| Formula | Symmetry | Theory | Calculated minimum direct band gap [eV] | Calculated density [g/cm3] | E_hull (compound itself excluded from the hull) [meV per atom] |
|---|---|---|---|---|---|
| K₂Pb₂Ge₂O₇ | P3̄ | HSE06 | 4.44 | 5.31 | -50 |